{"formula": "Al diffusion along the coincidence interface of Cu(111) with two sheets of 2H-MoS2", "case": "matched at 19:12 surface cells, rotated by 6.6°, MoS2 strained by -0.2% and -0.2%", "xc": "r2SCAN+rVV10", "remark": "the same calculation in r2SCAN missed its lab check; an idealized interface", "segregation energy from the Cu lattice interior, most stable bulk site as reference (negative = stable segregation) [eV]": 0.06}
{"formula": "(100) face of bare copper", "case": "ordered monolayer of the carboxylic acid C7H5F9O2 (R-COOH → RCOO* + ½ H2, R = 1H,1H,2H,2H-perfluorohexyl), 1-molecule cell, 2.25 molecules/nm²", "xc": "rev-vdW-DF2", "remark": "this kind of calculation missed its lab check; such tilts were far too large", "off-normal tilt of the molecular chains [°]": 67}
{"formula": "amorphous oxide with a metal composition of In:Ga:Zn = 2:3:1", "case": "O atom (bonded to 2 In and 1 Ga at 1.80 to 2.14 Å), non-defective cell, melt-quench realization 6", "xc": "r2SCAN with semicore states", "remark": "such values missed their lab check; a learned potential made the glass", "C_Q (e²qQ/h) of ¹⁷O [MHz]": 4.91}
{"formula": "orthorhombic perovskite PZO", "sg": "Pbam", "case": "ruthenium in an interstitial position (Ruᵢ), atoms exchanged with reservoirs of the pure elements", "xc": "HSE06", "remark": "a lower state may be missing; a hybrid suits this metal reservoir poorly; not checked against measurements", "charge-state 0 formation energy (EF at the VB maximum) [eV]": 2.75, "charge-state -2 formation energy (EF at the VB maximum) [eV]": 9.29, "charge-state -4 formation energy (EF at the VB maximum) [eV]": 16.69}
{"formula": "wurtzite ZnO with Be on 8.33% of the cation sites", "case": "(0001) film at +1% biaxial strain, one quasi-random Zn44Be4O48 cell, lowest unconstrained path found for polarization reversal in 48 formula units", "xc": "r²SCAN", "remark": "not checked against measurements", "switching barrier Eb [meV per formula unit]": 54.6}
{"formula": "bixbyite In2O3", "sg": "Ia-3", "case": "Ga on In's site next to Mo on In's site, charge +2, spin 1/2, on the In site with 6 O at a mean 2.19 Å and the In site with 6 O at a mean 2.19 Å, about C1 symmetry, nucleus: In with 6 O at 2.11 to 2.30 Å, 3.37 Å from the atom with the most spin", "xc": "DD-PBE0 on HSE06 geometries", "indium-115 quadrupole coupling constant eQV_zz/h [MHz]": 173, "net spin within the atom's Voronoi cell [electrons]": 0.010}
{"formula": "ZrO₂ (polar orthorhombic, No. 29) doped with Si and Ti on 3.12% and 3.12% of the cation sites respectively", "case": "stress-free, single Zr₃₀SiTiO₆₄ special quasirandom structure, collective polarization reversal through the nonpolar tetragonal intermediate", "xc": "r2SCAN+rVV10", "remark": "this method missed its lab check; the polar phase is strongly distorted; real films switch at far lower fields", "intrinsic coercive field for forward switching, from the steepest slope of the energy path [MV/cm]": 10.0, "intrinsic coercive field from the maximum slope of the switching path, backward [MV/cm]": 5.6}
{"formula": "gaseous C4H2", "case": "name: butadiyne", "xc": "binary-encounter-Bethe (BEB) theory on G0W0 levels//ωB97X-D3(BJ)", "remark": "not checked against measurements", "Maxwell-averaged electron ionisation rate coefficient ⟨σv⟩ at Te = 2 eV [m³/s]": 2.3e-16, "Maxwell-averaged electron ionisation rate coefficient ⟨σv⟩ at Te = 3 eV [m³/s]": 1.8e-15, "Maxwell-averaged electron ionisation rate coefficient ⟨σv⟩ at Te = 5 eV [m³/s]": 1.2e-14, "Maxwell-averaged electron ionisation rate coefficient ⟨σv⟩ at Te = 10 eV [m³/s]": 5.9e-14}